crystal	symmetry	theory	calculated density [g cm⁻³]
RhPt<sub>7</sub>O<sub>15</sub>F	Pm	B3LYP	10.81